* underdense amorphous InGaZnO₄ of density 5.53 g/cm³, O atom (bonded to 2 In and 1 Ga at 1.80 to 2.15 Å), defect-free, quenched sample 2: HSE06 on r2SCAN geometries (remark: such values missed their lab check; a learned potential made the glass) nuclear quadrupole coupling constant C_Q of ¹⁷O 6.17 MHz